Relaxed structures from a DFT study of these cases:
- a 2-atom W cluster on bare C54-TiSi2(001)
- a single W adatom on bare C54-TiSi2(001)
- a 3-atom W cluster on bare C54-TiSi2(001)
- a 4-atom W cluster on bare C54-TiSi2(001)
- a 5-atom W cluster on bare C54-TiSi2(001)
- a 6-atom W cluster on bare C54-TiSi2(001)

They can include metastable forms and reference structures, such as a clean host or a free molecule. Learned potentials proposed many of the starting structures, and made any amorphous part.

A slab (Si64Ti32W4), relaxed in RPBE with the first 48 atoms held:
100
Lattice="12.5473 0 0 -1.763 12.492 0 0 0 25" pbc="T T F"
Si 4.962 0.254 2
Ti 2.242 0.781 2
Si 12.07 1.307 2
Si 9.447 1.816 2
Ti 6.727 2.342 2
Si 4.008 2.869 2
Si 1.384 3.377 2
Ti 11.212 3.904 2
Si 8.493 4.43 2
Si 5.869 4.938 2
Ti 3.15 5.465 2
Si 0.43 5.992 2
Si 10.354 6.5 2
Ti 7.634 7.027 2
Si 4.915 7.553 2
Si 2.292 8.062 2
Ti -0.428 8.588 2
Si 9.4 9.115 2
Si 6.776 9.623 2
Ti 4.057 10.15 2
Si 1.338 10.676 2
Si -1.286 11.184 2
Ti 8.542 11.711 2
Si 5.822 12.238 2
Ti 0 0 4.127
Si 9.828 0.527 4.127
Si 7.204 1.035 4.127
Ti 4.485 1.562 4.127
Si 1.765 2.088 4.127
Si 11.689 2.596 4.127
Ti 8.97 3.123 4.127
Si 6.25 3.65 4.127
Si 3.627 4.158 4.127
Ti 0.907 4.684 4.127
Si 10.735 5.211 4.127
Si 8.111 5.719 4.127
Ti 5.392 6.246 4.127
Si 2.673 6.773 4.127
Si 0.049 7.281 4.127
Ti 9.877 7.807 4.127
Si 7.158 8.334 4.127
Si 4.534 8.842 4.127
Ti 1.814 9.369 4.127
Si -0.905 9.896 4.127
Si 9.019 10.404 4.127
Ti 6.299 10.93 4.127
Si 3.58 11.457 4.127
Si 0.956 11.965 4.127
Ti 6.274 0 6.228
Si 3.524 0.579 6.293
Si 0.917 1.051 6.31
Si 8.033 2.122 6.327
Si 5.394 2.632 6.318
Ti 2.681 3.12 6.314
Si -0.043 3.689 6.315
Si 9.89 4.199 6.293
Si 4.472 5.205 6.342
Si 1.856 5.686 6.316
Ti -0.882 6.246 6.268
Si 8.928 6.805 6.317
Si 6.312 7.287 6.342
Si 0.894 8.293 6.293
Si 10.827 8.803 6.315
Ti 8.103 9.371 6.314
Si 5.39 9.859 6.318
Si 2.751 10.37 6.328
Si 9.867 11.441 6.31
Si 7.26 11.913 6.293
Ti 10.759 1.568 6.366
Ti 7.191 4.683 6.386
Ti 3.593 7.809 6.386
Ti 0.025 10.923 6.366
Si 5.776 1.268 8.302
Si 5.008 11.224 8.303
Ti 8.498 0.73 8.406
Si 10.184 3.071 8.42
Si 0.6 9.421 8.42
Ti 2.286 11.762 8.406
Si 11.282 0.058 8.48
Ti 0.333 2.378 8.465
Si 2.179 4.405 8.496
Si -0.453 4.999 8.476
Ti 9.385 5.519 8.484
Si 6.676 6.119 8.48
Si 4.108 6.373 8.48
Ti 1.399 6.973 8.484
Si 11.236 7.492 8.476
Si 8.605 8.086 8.496
Ti 10.451 10.113 8.465
Si -0.498 12.434 8.48
Si 2.985 1.988 8.647
Ti 4.984 3.855 8.565
Ti 5.8 8.636 8.565
Si 7.798 10.504 8.647
Si 7.684 3.334 8.747
Si 3.1 9.158 8.747
W 4.493 0.869 10.385
W 6.291 11.623 10.385
W 6.901 1.436 10.474
W 3.883 11.057 10.474

A slab (Si64Ti32W4), relaxed in PBEsol with the first 48 atoms held:
100
Lattice="12.5473 0 0 -1.763 12.492 0 0 0 25" pbc="T T F"
Si 4.962 0.254 2
Ti 2.242 0.781 2
Si 12.07 1.307 2
Si 9.447 1.816 2
Ti 6.727 2.342 2
Si 4.008 2.869 2
Si 1.384 3.377 2
Ti 11.212 3.904 2
Si 8.493 4.43 2
Si 5.869 4.938 2
Ti 3.15 5.465 2
Si 0.43 5.992 2
Si 10.354 6.5 2
Ti 7.634 7.027 2
Si 4.915 7.553 2
Si 2.292 8.062 2
Ti -0.428 8.588 2
Si 9.4 9.115 2
Si 6.776 9.623 2
Ti 4.057 10.15 2
Si 1.338 10.676 2
Si -1.286 11.184 2
Ti 8.542 11.711 2
Si 5.822 12.238 2
Ti 0 0 4.127
Si 9.828 0.527 4.127
Si 7.204 1.035 4.127
Ti 4.485 1.562 4.127
Si 1.765 2.088 4.127
Si 11.689 2.596 4.127
Ti 8.97 3.123 4.127
Si 6.25 3.65 4.127
Si 3.627 4.158 4.127
Ti 0.907 4.684 4.127
Si 10.735 5.211 4.127
Si 8.111 5.719 4.127
Ti 5.392 6.246 4.127
Si 2.673 6.773 4.127
Si 0.049 7.281 4.127
Ti 9.877 7.807 4.127
Si 7.158 8.334 4.127
Si 4.534 8.842 4.127
Ti 1.814 9.369 4.127
Si -0.905 9.896 4.127
Si 9.019 10.404 4.127
Ti 6.299 10.93 4.127
Si 3.58 11.457 4.127
Si 0.956 11.965 4.127
Ti 6.274 0 6.173
Si 9.879 4.201 6.249
Ti -0.882 6.246 6.242
Si 0.905 8.291 6.249
Si 3.529 0.581 6.254
Si 0.906 1.053 6.263
Ti 10.762 1.567 6.335
Si 8.047 2.119 6.285
Si 5.38 2.636 6.268
Ti 2.681 3.123 6.272
Si -0.032 3.68 6.268
Si 4.487 5.198 6.296
Si 1.847 5.689 6.273
Si 8.937 6.803 6.273
Si 6.297 7.295 6.296
Si 10.816 8.812 6.268
Ti 8.103 9.369 6.272
Si 5.404 9.856 6.268
Si 2.737 10.373 6.286
Ti 0.022 10.925 6.335
Si 9.878 11.439 6.263
Si 7.255 11.911 6.254
Ti 7.194 4.685 6.351
Ti 3.59 7.807 6.351
Si 5.784 1.262 8.204
Si 5 11.23 8.204
Ti 8.482 0.724 8.327
Si 10.196 3.075 8.348
Si 0.588 9.418 8.348
Ti 2.302 11.768 8.327
Si 11.277 0.058 8.397
Ti 0.356 2.373 8.377
Si 2.189 4.416 8.413
Si -0.427 4.96 8.382
Ti 9.389 5.511 8.393
Si 6.678 6.135 8.4
Si 4.106 6.356 8.4
Ti 1.395 6.981 8.393
Si 11.21 7.532 8.382
Si 8.595 8.076 8.413
Ti 10.428 10.119 8.377
Si -0.493 12.434 8.397
Si 3.013 1.964 8.535
Ti 4.988 3.846 8.476
Ti 5.796 8.646 8.476
Si 7.77 10.528 8.535
Si 7.676 3.306 8.627
Si 3.108 9.186 8.627
W 4.514 0.859 10.253
W 6.895 1.425 10.347
W 3.889 11.068 10.348
W 6.27 11.633 10.254

A slab (Si64Ti32W5, net moment 0.6 μB), relaxed in r2SCAN+rVV10 with the first 48 atoms held:
101
Lattice="12.5473 0 0 -1.763 12.492 0 0 0 25" pbc="T T F"
Si 4.962 0.254 2
Ti 2.242 0.781 2
Si 12.07 1.307 2
Si 9.447 1.816 2
Ti 6.727 2.342 2
Si 4.008 2.869 2
Si 1.384 3.377 2
Ti 11.212 3.904 2
Si 8.493 4.43 2
Si 5.869 4.938 2
Ti 3.15 5.465 2
Si 0.43 5.992 2
Si 10.354 6.5 2
Ti 7.634 7.027 2
Si 4.915 7.553 2
Si 2.292 8.062 2
Ti -0.428 8.588 2
Si 9.4 9.115 2
Si 6.776 9.623 2
Ti 4.057 10.15 2
Si 1.338 10.676 2
Si -1.286 11.184 2
Ti 8.542 11.711 2
Si 5.822 12.238 2
Ti 0 0 4.127
Si 9.828 0.527 4.127
Si 7.204 1.035 4.127
Ti 4.485 1.562 4.127
Si 1.765 2.088 4.127
Si 11.689 2.596 4.127
Ti 8.97 3.123 4.127
Si 6.25 3.65 4.127
Si 3.627 4.158 4.127
Ti 0.907 4.684 4.127
Si 10.735 5.211 4.127
Si 8.111 5.719 4.127
Ti 5.392 6.246 4.127
Si 2.673 6.773 4.127
Si 0.049 7.281 4.127
Ti 9.877 7.807 4.127
Si 7.158 8.334 4.127
Si 4.534 8.842 4.127
Ti 1.814 9.369 4.127
Si -0.905 9.896 4.127
Si 9.019 10.404 4.127
Ti 6.299 10.93 4.127
Si 3.58 11.457 4.127
Si 0.956 11.965 4.127
Si 9.952 4.107 6.214
Ti -0.868 6.257 6.185
Si 8.837 6.88 6.183
Ti 4.502 12.482 6.229
Si 3.525 0.563 6.285
Si 0.906 1.066 6.284
Si 8.064 2.03 6.257
Si 5.432 2.539 6.315
Ti 2.717 3.121 6.28
Si 0.004 3.618 6.281
Si 4.493 5.182 6.29
Si 1.883 5.663 6.271
Ti 3.627 7.802 6.346
Si 0.894 8.347 6.314
Si 10.781 8.876 6.276
Ti 8.067 9.389 6.252
Si 5.354 9.925 6.279
Si 2.726 10.442 6.252
Si 9.867 11.456 6.297
Si 7.243 11.933 6.277
Ti 10.731 1.569 6.381
Ti 7.19 4.675 6.399
Si 6.317 7.242 6.353
Ti 0.032 10.931 6.368
Si -0.386 4.971 8.233
Ti 9.517 5.56 8.152
Si 11.191 7.546 8.245
Si 11.285 0.109 8.416
Ti 8.55 0.675 8.427
Si 7.349 2.881 8.383
Ti 4.991 3.868 8.449
Si 4.235 6.332 8.403
Ti 1.352 6.951 8.376
Ti 5.771 8.631 8.394
Si 3.029 9.322 8.356
Si 7.596 10.659 8.419
Si 4.919 11.218 8.414
Ti 2.166 11.729 8.399
Si -0.491 12.437 8.386
Si 5.738 1.09 8.48
Si 3.166 1.847 8.451
Ti 0.389 2.409 8.47
Si 8.429 8.281 8.481
Ti 10.402 10.127 8.465
Si 2.353 4.257 8.584
Si 10.072 2.978 8.667
Si 0.531 9.474 8.7
Si 6.76 6.232 8.896
W 8.212 4.513 9.902
W 9.727 6.989 10.215
W 10.941 4.771 10.342
W 0.814 5.365 10.335
W -0.355 7.568 10.436

A slab (Si64Ti32W5, net moment 1 μB), relaxed in r2SCAN+rVV10 with the first 48 atoms held:
101
Lattice="12.5473 0 0 -1.763 12.492 0 0 0 25" pbc="T T F"
Si 4.962 0.254 2
Ti 2.242 0.781 2
Si 12.07 1.307 2
Si 9.447 1.816 2
Ti 6.727 2.342 2
Si 4.008 2.869 2
Si 1.384 3.377 2
Ti 11.212 3.904 2
Si 8.493 4.43 2
Si 5.869 4.938 2
Ti 3.15 5.465 2
Si 0.43 5.992 2
Si 10.354 6.5 2
Ti 7.634 7.027 2
Si 4.915 7.553 2
Si 2.292 8.062 2
Ti -0.428 8.588 2
Si 9.4 9.115 2
Si 6.776 9.623 2
Ti 4.057 10.15 2
Si 1.338 10.676 2
Si -1.286 11.184 2
Ti 8.542 11.711 2
Si 5.822 12.238 2
Ti 0 0 4.127
Si 9.828 0.527 4.127
Si 7.204 1.035 4.127
Ti 4.485 1.562 4.127
Si 1.765 2.088 4.127
Si 11.689 2.596 4.127
Ti 8.97 3.123 4.127
Si 6.25 3.65 4.127
Si 3.627 4.158 4.127
Ti 0.907 4.684 4.127
Si 10.735 5.211 4.127
Si 8.111 5.719 4.127
Ti 5.392 6.246 4.127
Si 2.673 6.773 4.127
Si 0.049 7.281 4.127
Ti 9.877 7.807 4.127
Si 7.158 8.334 4.127
Si 4.534 8.842 4.127
Ti 1.814 9.369 4.127
Si -0.905 9.896 4.127
Si 9.019 10.404 4.127
Ti 6.299 10.93 4.127
Si 3.58 11.457 4.127
Si 0.956 11.965 4.127
Ti 2.707 3.131 6.227
Si 4.48 5.172 6.247
Si 10.922 8.729 6.182
Ti 8.07 9.361 6.181
Si 9.804 11.503 6.223
Ti 6.253 0.003 6.279
Si 3.539 0.588 6.316
Si 0.911 1.083 6.264
Si 8.063 2.06 6.282
Si 5.448 2.559 6.284
Si -0.036 3.677 6.278
Si 9.887 4.158 6.301
Si 1.849 5.687 6.28
Ti -0.858 6.221 6.252
Si 8.979 6.738 6.273
Si 6.307 7.268 6.312
Si 0.89 8.366 6.336
Si 5.321 9.955 6.275
Si 2.72 10.443 6.282
Si 7.205 11.995 6.277
Ti 10.788 1.553 6.384
Ti 7.174 4.684 6.363
Ti 3.574 7.815 6.352
Ti 0.019 10.938 6.397
Si 8.549 8.072 8.233
Ti 10.248 10.037 8.154
Si 7.601 10.646 8.231
Si 4.181 6.288 8.345
Si 1.649 0.242 8.389
Ti 0.415 2.437 8.433
Si 10.231 3.02 8.418
Si 7.702 3.181 8.382
Ti 5.041 3.884 8.401
Si 2.287 4.389 8.42
Si -0.385 4.948 8.413
Ti 1.422 6.983 8.389
Ti 5.855 8.669 8.375
Si 2.86 9.288 8.391
Ti 8.596 0.721 8.467
Si 5.821 1.282 8.454
Si 3.23 2.045 8.485
Ti 9.348 5.496 8.472
Si 11.315 7.346 8.46
Ti 2.242 11.762 8.451
Si 11.429 0.117 8.629
Si 4.874 11.374 8.582
Si 6.675 6.134 8.682
Si 0.37 9.349 8.99
W -1.046 11.145 9.915
W 9.998 8.585 10.209
W 6.398 10.258 10.33
W 8.826 10.826 10.348
W 7.545 8.031 10.422

A slab (Si64Ti32W5), relaxed in r2SCAN+rVV10 with the first 48 atoms held:
101
Lattice="12.5473 0 0 -1.763 12.492 0 0 0 25" pbc="T T F"
Si 4.962 0.254 2
Ti 2.242 0.781 2
Si 12.07 1.307 2
Si 9.447 1.816 2
Ti 6.727 2.342 2
Si 4.008 2.869 2
Si 1.384 3.377 2
Ti 11.212 3.904 2
Si 8.493 4.43 2
Si 5.869 4.938 2
Ti 3.15 5.465 2
Si 0.43 5.992 2
Si 10.354 6.5 2
Ti 7.634 7.027 2
Si 4.915 7.553 2
Si 2.292 8.062 2
Ti -0.428 8.588 2
Si 9.4 9.115 2
Si 6.776 9.623 2
Ti 4.057 10.15 2
Si 1.338 10.676 2
Si -1.286 11.184 2
Ti 8.542 11.711 2
Si 5.822 12.238 2
Ti 0 0 4.127
Si 9.828 0.527 4.127
Si 7.204 1.035 4.127
Ti 4.485 1.562 4.127
Si 1.765 2.088 4.127
Si 11.689 2.596 4.127
Ti 8.97 3.123 4.127
Si 6.25 3.65 4.127
Si 3.627 4.158 4.127
Ti 0.907 4.684 4.127
Si 10.735 5.211 4.127
Si 8.111 5.719 4.127
Ti 5.392 6.246 4.127
Si 2.673 6.773 4.127
Si 0.049 7.281 4.127
Ti 9.877 7.807 4.127
Si 7.158 8.334 4.127
Si 4.534 8.842 4.127
Ti 1.814 9.369 4.127
Si -0.905 9.896 4.127
Si 9.019 10.404 4.127
Ti 6.299 10.93 4.127
Si 3.58 11.457 4.127
Si 0.956 11.965 4.127
Ti 6.274 0 6.207
Ti -0.882 6.246 6.248
Si 3.527 0.559 6.273
Si 0.913 1.046 6.264
Ti 10.753 1.576 6.348
Si 8.029 2.132 6.275
Si 5.396 2.618 6.288
Ti 2.684 3.106 6.293
Si -0.04 3.68 6.273
Si 9.888 4.202 6.257
Ti 7.18 4.705 6.311
Si 4.471 5.197 6.309
Si 1.862 5.682 6.275
Si 8.922 6.809 6.275
Si 6.314 7.295 6.309
Ti 3.604 7.787 6.31
Si 0.897 8.289 6.257
Si 10.825 8.812 6.273
Ti 8.101 9.386 6.293
Si 5.388 9.873 6.288
Si 2.756 10.359 6.275
Ti 0.031 10.916 6.348
Si 9.872 11.446 6.264
Si 7.257 11.932 6.273
Si 5.804 1.266 8.28
Si 4.981 11.225 8.279
Si 11.268 0.035 8.4
Ti 8.464 0.765 8.375
Ti 0.356 2.37 8.386
Si 10.191 3.086 8.382
Si 2.176 4.424 8.396
Si -0.442 4.947 8.395
Ti 9.419 5.539 8.424
Si 6.675 6.096 8.419
Si 4.109 6.396 8.419
Ti 1.366 6.952 8.424
Si 11.227 7.545 8.395
Si 8.61 8.068 8.396
Si 0.594 9.405 8.381
Ti 10.429 10.121 8.386
Ti 2.321 11.727 8.376
Si -0.483 12.456 8.4
Si 7.654 3.515 8.548
Ti 4.96 3.839 8.489
Ti 5.825 8.653 8.489
Si 3.131 8.975 8.549
Si 3.013 1.951 8.588
Si 7.772 10.54 8.587
W 4.527 0.886 10.322
W 7.058 1.797 10.29
W 3.729 10.694 10.29
W 6.258 11.605 10.321
W 6.275 0 11.817

A slab (Si64Ti32W5), relaxed in r2SCAN+rVV10 with the first 48 atoms held:
101
Lattice="12.5473 0 0 -1.763 12.492 0 0 0 25" pbc="T T F"
Si 4.962 0.254 2
Ti 2.242 0.781 2
Si 12.07 1.307 2
Si 9.447 1.816 2
Ti 6.727 2.342 2
Si 4.008 2.869 2
Si 1.384 3.377 2
Ti 11.212 3.904 2
Si 8.493 4.43 2
Si 5.869 4.938 2
Ti 3.15 5.465 2
Si 0.43 5.992 2
Si 10.354 6.5 2
Ti 7.634 7.027 2
Si 4.915 7.553 2
Si 2.292 8.062 2
Ti -0.428 8.588 2
Si 9.4 9.115 2
Si 6.776 9.623 2
Ti 4.057 10.15 2
Si 1.338 10.676 2
Si -1.286 11.184 2
Ti 8.542 11.711 2
Si 5.822 12.238 2
Ti 0 0 4.127
Si 9.828 0.527 4.127
Si 7.204 1.035 4.127
Ti 4.485 1.562 4.127
Si 1.765 2.088 4.127
Si 11.689 2.596 4.127
Ti 8.97 3.123 4.127
Si 6.25 3.65 4.127
Si 3.627 4.158 4.127
Ti 0.907 4.684 4.127
Si 10.735 5.211 4.127
Si 8.111 5.719 4.127
Ti 5.392 6.246 4.127
Si 2.673 6.773 4.127
Si 0.049 7.281 4.127
Ti 9.877 7.807 4.127
Si 7.158 8.334 4.127
Si 4.534 8.842 4.127
Ti 1.814 9.369 4.127
Si -0.905 9.896 4.127
Si 9.019 10.404 4.127
Ti 6.299 10.93 4.127
Si 3.58 11.457 4.127
Si 0.956 11.965 4.127
Si 0.918 1.022 6.174
Ti 2.663 3.147 6.218
Ti 7.239 4.635 6.2
Si 4.458 5.128 6.221
Si 8.965 6.793 6.236
Ti 6.26 0.049 6.346
Si 3.554 0.572 6.301
Si 8.098 2.054 6.27
Si 5.286 2.724 6.262
Si -0.06 3.56 6.3
Si 9.996 4.153 6.301
Si 1.845 5.698 6.333
Si 6.385 7.326 6.28
Si 0.905 8.345 6.309
Si 10.826 8.807 6.25
Ti 8.084 9.388 6.27
Si 5.353 9.912 6.271
Si 2.763 10.386 6.298
Ti 0.049 10.909 6.262
Si 9.864 11.452 6.272
Si 7.224 11.955 6.276
Ti 10.762 1.544 6.398
Ti -0.84 6.18 6.385
Ti 3.657 7.724 6.425
Ti 1.221 2.074 8.317
W 6.739 2.889 8.314
Ti 8.996 5.475 8.341
W 5.876 5.783 8.312
Si 9.371 3.044 8.41
Si 0.635 4.58 8.376
Ti 3.163 4.821 8.411
Si 11.204 7.757 8.41
Si 8.613 7.99 8.404
Ti 10.23 10.045 8.405
Si 4.976 11.088 8.421
Ti 2.13 11.777 8.378
Ti 8.512 0.667 8.456
Si 4.085 2.288 8.489
Ti 1.289 7.067 8.493
Ti 5.912 8.659 8.456
Si 3.081 9.267 8.503
Si 0.403 9.63 8.458
Si 7.615 10.674 8.485
Si 9.41 12.385 8.46
Si -0.511 11.804 8.757
Si 5.951 0.652 9.165
Si 3.856 7.154 9.237
Si 11.254 2.004 9.291
Si 11.421 5.724 9.37
W 5.341 4.229 10.1
W 7.191 6.782 10.124
W 7.755 4.316 10.262
Si 7.931 9.186 10.333

A slab (Si64Ti32W5), relaxed in RPBE with the first 48 atoms held:
101
Lattice="12.5473 0 0 -1.763 12.492 0 0 0 25" pbc="T T F"
Si 4.962 0.254 2
Ti 2.242 0.781 2
Si 12.07 1.307 2
Si 9.447 1.816 2
Ti 6.727 2.342 2
Si 4.008 2.869 2
Si 1.384 3.377 2
Ti 11.212 3.904 2
Si 8.493 4.43 2
Si 5.869 4.938 2
Ti 3.15 5.465 2
Si 0.43 5.992 2
Si 10.354 6.5 2
Ti 7.634 7.027 2
Si 4.915 7.553 2
Si 2.292 8.062 2
Ti -0.428 8.588 2
Si 9.4 9.115 2
Si 6.776 9.623 2
Ti 4.057 10.15 2
Si 1.338 10.676 2
Si -1.286 11.184 2
Ti 8.542 11.711 2
Si 5.822 12.238 2
Ti 0 0 4.127
Si 9.828 0.527 4.127
Si 7.204 1.035 4.127
Ti 4.485 1.562 4.127
Si 1.765 2.088 4.127
Si 11.689 2.596 4.127
Ti 8.97 3.123 4.127
Si 6.25 3.65 4.127
Si 3.627 4.158 4.127
Ti 0.907 4.684 4.127
Si 10.735 5.211 4.127
Si 8.111 5.719 4.127
Ti 5.392 6.246 4.127
Si 2.673 6.773 4.127
Si 0.049 7.281 4.127
Ti 9.877 7.807 4.127
Si 7.158 8.334 4.127
Si 4.534 8.842 4.127
Ti 1.814 9.369 4.127
Si -0.905 9.896 4.127
Si 9.019 10.404 4.127
Ti 6.299 10.93 4.127
Si 3.58 11.457 4.127
Si 0.956 11.965 4.127
Si 10.903 8.746 6.228
Ti 8.074 9.359 6.23
Ti 6.253 0.003 6.312
Si 3.535 0.587 6.345
Si 0.908 1.082 6.298
Si 8.052 2.07 6.326
Si 5.444 2.565 6.321
Ti 2.703 3.131 6.263
Si -0.038 3.675 6.316
Si 9.894 4.146 6.347
Si 4.475 5.177 6.29
Si 1.852 5.69 6.314
Ti -0.861 6.228 6.287
Si 8.972 6.738 6.317
Si 6.319 7.26 6.344
Si 5.324 9.95 6.312
Si 2.713 10.435 6.321
Si 9.806 11.509 6.256
Si 7.208 12 6.322
Ti 10.78 1.55 6.406
Ti 7.175 4.689 6.391
Ti 3.582 7.811 6.371
Si 0.889 8.366 6.376
Ti 0.018 10.938 6.417
Ti 10.257 10.077 8.238
Si 8.562 8.069 8.324
Si 7.583 10.646 8.315
Si 1.57 0.188 8.447
Si 4.193 6.311 8.414
Ti 5.844 8.644 8.442
Si 5.796 1.28 8.511
Si 3.21 2.005 8.537
Ti 0.421 2.446 8.513
Si 10.238 2.972 8.495
Si 7.692 3.221 8.453
Ti 5.025 3.878 8.484
Si 2.291 4.395 8.482
Si -0.395 4.952 8.476
Ti 1.431 6.985 8.462
Si 11.318 7.368 8.528
Si 2.933 9.276 8.458
Ti 2.206 11.751 8.518
Ti 8.563 0.722 8.552
Ti 9.367 5.487 8.553
Si 4.846 11.335 8.63
Si 11.395 0.196 8.78
Si 6.695 6.087 8.8
Si 0.419 9.358 9.077
W -1.026 11.105 10.07
W 10.026 8.614 10.329
W 6.352 10.242 10.441
W 7.545 8.02 10.541
W 8.795 10.851 10.458

A slab (Si64Ti32W5), relaxed in PBEsol with the first 48 atoms held:
101
Lattice="12.5473 0 0 -1.763 12.492 0 0 0 25" pbc="T T F"
Si 4.962 0.254 2
Ti 2.242 0.781 2
Si 12.07 1.307 2
Si 9.447 1.816 2
Ti 6.727 2.342 2
Si 4.008 2.869 2
Si 1.384 3.377 2
Ti 11.212 3.904 2
Si 8.493 4.43 2
Si 5.869 4.938 2
Ti 3.15 5.465 2
Si 0.43 5.992 2
Si 10.354 6.5 2
Ti 7.634 7.027 2
Si 4.915 7.553 2
Si 2.292 8.062 2
Ti -0.428 8.588 2
Si 9.4 9.115 2
Si 6.776 9.623 2
Ti 4.057 10.15 2
Si 1.338 10.676 2
Si -1.286 11.184 2
Ti 8.542 11.711 2
Si 5.822 12.238 2
Ti 0 0 4.127
Si 9.828 0.527 4.127
Si 7.204 1.035 4.127
Ti 4.485 1.562 4.127
Si 1.765 2.088 4.127
Si 11.689 2.596 4.127
Ti 8.97 3.123 4.127
Si 6.25 3.65 4.127
Si 3.627 4.158 4.127
Ti 0.907 4.684 4.127
Si 10.735 5.211 4.127
Si 8.111 5.719 4.127
Ti 5.392 6.246 4.127
Si 2.673 6.773 4.127
Si 0.049 7.281 4.127
Ti 9.877 7.807 4.127
Si 7.158 8.334 4.127
Si 4.534 8.842 4.127
Ti 1.814 9.369 4.127
Si -0.905 9.896 4.127
Si 9.019 10.404 4.127
Ti 6.299 10.93 4.127
Si 3.58 11.457 4.127
Si 0.956 11.965 4.127
Ti 2.706 3.131 6.229
Si 4.487 5.175 6.247
Ti -0.856 6.222 6.248
Si 10.907 8.732 6.18
Ti 8.072 9.36 6.176
Si 9.806 11.512 6.213
Ti 6.255 0.004 6.272
Si 3.545 0.581 6.303
Si 0.891 1.087 6.255
Si 8.067 2.066 6.283
Si 5.439 2.568 6.278
Si -0.027 3.673 6.271
Si 9.882 4.155 6.298
Ti 7.174 4.686 6.35
Si 1.843 5.697 6.269
Si 8.993 6.729 6.265
Si 6.305 7.264 6.304
Ti 3.58 7.812 6.337
Si 0.897 8.374 6.343
Si 5.331 9.951 6.274
Si 2.706 10.436 6.28
Si 7.191 12.005 6.269
Ti 10.784 1.551 6.371
Ti 0.013 10.939 6.389
Ti 10.229 10.052 8.139
Si 8.558 8.069 8.219
Si 7.603 10.651 8.219
Si 4.183 6.314 8.344
Si 1.637 0.227 8.363
Si 5.816 1.285 8.429
Ti 0.427 2.436 8.42
Si 10.241 2.991 8.41
Si 7.695 3.219 8.378
Ti 5.029 3.891 8.395
Si 2.277 4.42 8.387
Si -0.387 4.939 8.398
Ti 1.427 6.991 8.384
Si 11.318 7.374 8.433
Ti 5.87 8.654 8.367
Si 2.966 9.272 8.39
Ti 2.23 11.745 8.432
Ti 8.567 0.718 8.462
Si 3.26 2.005 8.457
Ti 9.37 5.496 8.463
Si 4.872 11.316 8.535
Si 11.407 0.147 8.632
Si 6.71 6.109 8.663
Si 0.409 9.41 8.867
W -1.058 11.132 9.888
W 10.008 8.601 10.192
W 6.399 10.236 10.31
W 8.821 10.825 10.333
W 7.562 8.025 10.41

A slab (Si64Ti32W5), relaxed in RPBE with the first 48 atoms held:
101
Lattice="12.5473 0 0 -1.763 12.492 0 0 0 25" pbc="T T F"
Si 4.962 0.254 2
Ti 2.242 0.781 2
Si 12.07 1.307 2
Si 9.447 1.816 2
Ti 6.727 2.342 2
Si 4.008 2.869 2
Si 1.384 3.377 2
Ti 11.212 3.904 2
Si 8.493 4.43 2
Si 5.869 4.938 2
Ti 3.15 5.465 2
Si 0.43 5.992 2
Si 10.354 6.5 2
Ti 7.634 7.027 2
Si 4.915 7.553 2
Si 2.292 8.062 2
Ti -0.428 8.588 2
Si 9.4 9.115 2
Si 6.776 9.623 2
Ti 4.057 10.15 2
Si 1.338 10.676 2
Si -1.286 11.184 2
Ti 8.542 11.711 2
Si 5.822 12.238 2
Ti 0 0 4.127
Si 9.828 0.527 4.127
Si 7.204 1.035 4.127
Ti 4.485 1.562 4.127
Si 1.765 2.088 4.127
Si 11.689 2.596 4.127
Ti 8.97 3.123 4.127
Si 6.25 3.65 4.127
Si 3.627 4.158 4.127
Ti 0.907 4.684 4.127
Si 10.735 5.211 4.127
Si 8.111 5.719 4.127
Ti 5.392 6.246 4.127
Si 2.673 6.773 4.127
Si 0.049 7.281 4.127
Ti 9.877 7.807 4.127
Si 7.158 8.334 4.127
Si 4.534 8.842 4.127
Ti 1.814 9.369 4.127
Si -0.905 9.896 4.127
Si 9.019 10.404 4.127
Ti 6.299 10.93 4.127
Si 3.58 11.457 4.127
Si 0.956 11.965 4.127
Ti 6.274 0 6.252
Si 3.531 0.558 6.31
Si 0.917 1.04 6.302
Si 8.025 2.132 6.311
Si 5.399 2.623 6.33
Ti 2.684 3.105 6.327
Si -0.041 3.671 6.307
Si 9.894 4.19 6.303
Ti 7.182 4.699 6.339
Si 1.858 5.686 6.312
Ti -0.882 6.246 6.289
Si 8.926 6.805 6.312
Ti 3.602 7.793 6.339
Si 0.89 8.302 6.303
Si 10.824 8.821 6.307
Ti 8.1 9.387 6.327
Si 5.385 9.868 6.33
Si 2.76 10.36 6.311
Si 9.868 11.452 6.302
Si 7.253 11.934 6.31
Ti 10.748 1.574 6.364
Si 4.466 5.206 6.351
Si 6.318 7.286 6.351
Ti 0.036 10.918 6.364
Ti 8.466 0.766 8.449
Si 5.805 1.274 8.358
Si 4.979 11.217 8.358
Ti 2.318 11.726 8.449
Si 11.26 0.072 8.461
Ti 0.36 2.36 8.464
Si 10.185 3.044 8.458
Si 2.179 4.427 8.459
Si -0.44 4.919 8.455
Ti 9.436 5.541 8.498
Si 6.684 6.064 8.493
Si 4.1 6.428 8.493
Ti 1.348 6.951 8.498
Si 11.224 7.573 8.455
Si 8.605 8.065 8.459
Si 0.599 9.448 8.458
Ti 10.424 10.132 8.464
Si -0.476 12.42 8.461
Si 3.014 1.94 8.647
Si 7.641 3.555 8.635
Ti 4.948 3.846 8.573
Ti 5.836 8.646 8.573
Si 3.143 8.937 8.634
Si 7.77 10.552 8.648
W 4.517 0.894 10.429
W 7.069 1.809 10.4
W 3.715 10.683 10.4
W 6.266 11.598 10.429
W 6.273 0 11.959
